Within r²SCAN, ordered In$_{0.5}$Ga$_{0.375}$Al$_{0.125}$N in #156 is found to have a lattice parameter a of 3.352 Å and a lattice parameter c of 21.98 Å.
The (001) surface of rammelsbergite (NiAs2) in Pnnm (3.6 Å film) was studied in r²SCAN, where its surface energy γ equals 0.98 J/m².
Ga substituting for Pb in PbMgSSe in R3m (1 in 7) was studied in PET-OMat-S (machine-learned potential), where its substitution energy E$_{sub}$ equals 0.73 eV.
A neutral Li interstitial in diamond cubic Si in Fd-3m (32-atom cell, from the pure elements) was studied in AM05 (remark: doubtful: it includes the strain energy of another functional's geometry), where its energy of formation equals 0.14 eV.
a MnNaP(100) slab in #129 (11.1 Å film) was studied in GGA-PBE (remark: doubtful: it includes the strain energy of another functional's geometry), where its surface energy γ equals 0.95 J/m².
ordered Cd$_{0.5}$Mg$_{0.25}$Zn$_{0.25}$Se$_{0.375}$Te$_{0.625}$ in #6 was studied in PET-OMat-S (machine-learned potential), where its polycrystalline transverse sound velocity equals 1.763 km/s and its Debye temperature Θ$_D$ from the average sound velocity equals 186.2 K.
Within GGA-PBE, ordered Hf$_{0.75}$Zr$_{0.25}$O$_2$ in #1 is found to have a mean Zr–neighbor distance (7 nearest neighbors) of 2.177 Å.
an ordered NbAs$_{0.5}$P$_{0.5}$(010) slab in #44 (8.5 Å film) was studied in GGA-PBE (remark: doubtful: it includes the strain energy of another functional's geometry), where its surface energy γ equals 2.46 J/m².
Within GGA-PBEsol, a neutral Te-on-Se antisite (Te$_{\mathrm{Se}}$) (next to 1 Al and 2 In) in a sheet of ordered InAlSe$_{1.5}$Te$_{1.5}$ (20-atom cell, from the pure elements) (remark: doubtful: it includes the strain energy of another functional's geometry) is found to have an energy of formation of 0.59 eV.
Within GGA-PBEsol, AlSc$_4$YN$_6$ in #6 (remark: doubtful: the gap is so narrow that the bands may be crossed or inverted) is found to have a calculated band gap E$_g$ of 0.10 eV.
Within r2SCAN+D3(BJ), ordered InTe$_{0.5}$Se$_{0.5}$ in #160 (remark: doubtful: it includes the strain energy of another functional's geometry) is found to have a formation energy per atom of -0.53 eV atom⁻¹.
Within GGA-PBE, a neutral N vacancy defect (Vac$_{\mathrm{N}}$) (next to 4 Al) in Al$_2$GaIn$_3$N$_6$ in #156 (36-atom cell) is found to have a mean radial shift ⟨Δr⟩ of the defect's first neighbours (negative if inward) of 0.108 Å and a largest displacement of a host atom of 0.177 Å.
A neutral Sb vacancy (next to 4 Ga) in Ga2AlSb3 in I-4m2 (under -1% of biaxial strain in the (001) plane, 30-atom cell, from the pure elements) was studied in r²SCAN (remark: doubtful: it includes the strain energy of another functional's geometry), where its energy of formation equals 3.38 eV.
A neutral interstitial N atom (N$_{\mathrm{i}}$) in rutile-type ZrO$_2$ (24-atom cell, O-rich) was studied in SevenNet-l3i5 (machine-learned potential), where its energy of formation equals 4.16 eV.
Al substituting for Pt (site 2 of 3) in Pt3TeSe5 in P3m1 (1 in 12) was studied in rev-vdW-DF2, where its density of states within about 0.4 eV of the Fermi energy equals 0.263 states/eV per atom.
an ordered PtGe$_{0.5}$Si$_{0.5}$(010) slab in #11 (3.7 Å film) was studied in GGA-PBE, where its density of states within about 0.2 eV of the Fermi energy equals 0.566 states/eV per atom.